DFT results

LDA predicts that a neutral Al vacancy (next to 8 Al and 4 Mo) in TiNbMo2Al12 [I4/mmm] (32-atom cell, from the pure elements) (remark: doubtful: it includes the strain energy of another functional's geometry) has an E_f of 1.3 eV.
r2SCAN gives neutral antisite tungsten on the platinum sublattice (WPt) (next to 9 Pt and 3 W) in Pt5W [R32] (supercell of 24 atoms, under platinum-rich conditions) an E_f of 1.4 eV.
r2SCAN predicts that a neutral Pd vacancy (site 2 of 2) in Ba5Pd2Sn [Fmmm] (32-atom cell, from the pure elements) (remark: doubtful) has an E_f of 1.3 eV.
PBEsol gives a neutral zinc vacancy (VZn) in Ga2ZnY [P4/mmm] (vs. pure elements, 32 atoms/cell) an E_f of 1.1 eV.
LDA gives neutral antisite cobalt on the zirconium sublattice (CoZr) (14-fold site) in CoZr6Se2 [P31m] (vs. pure elements, 27 atoms/cell) (remark: doubtful: it includes the strain energy of another functional's geometry) an E_f of 1.8 eV.
HSE06 gives a neutral P vacancy in Zr4GeP2 [P21/m] (28-atom cell, from the pure elements) (remark: doubtful: it includes the strain energy of another functional's geometry) an E_f of 4.0 eV.
optB88-vdW predicts that a neutral hafnium vacancy (VHf) in PdHf2H2 [I4/mmm] (vs. pure elements, 25 atoms/cell) (remark: doubtful: it includes the strain energy of another functional's geometry) has an E_f of 1.5 eV.
HSE06 gives a neutral C interstitial in Ca2Cu4ZnGe3 [P-4m2] (30-atom cell, from the pure elements) (remark: doubtful: it includes the strain energy of another functional's geometry) an E_f of 3.2 eV.
PBEsol predicts that a neutral chromium vacancy (VCr) in CoCrB [Fmmm] (vs. pure elements, 36 atoms/cell) has an E_f of 2.1 eV.
r2SCAN predicts that a neutral hafnium interstitial (Hf_i) in ZrHfLa4O10 [Amm2] (vs. pure elements, 48 atoms/cell) has an E_f of 2.0 eV.
LDA predicts that a neutral Sc interstitial in YScN2 [C2/m] (32-atom cell, from the pure elements) (remark: doubtful: it includes the strain energy of another functional's geometry) has an E_f of 3.5 eV.
BEEF-vdW predicts that neutral antisite tantalum on the aluminum sublattice (TaAl) in Al2ZnTa [P4/mmm] (vs. pure elements, 32 atoms/cell) has an E_f of 0.3 eV.